DFT results

Within SevenNet-l3i5 (machine-learned potential), LuGe2NbO8 (I-4m2) is found to have a B0 of 188 GPa.
The (112̄0) surface plane of PtCoOSe (R3m) (d_slab = 4.7 Å) was studied in revPBE, where its N(E) within ~0.2 eV of EF equals 1.035 states/eV per atom.
body-centered cubic K was studied in PBEsol (remark: doubtful), where its a equals 5.211 angstrom, its average distance from each atom to its closest neighbor equals 4.513 angstrom and its mean K–neighbor distance (8 nearest neighbors) equals 4.513 angstrom. In experiments on K (Im-3m), a = 5.225 Å (bcc, 0 K).
In₄Sn₃Pb (I4̄2m) was studied in PBEsol, where its formation energy equals 0.04 eV atom⁻¹.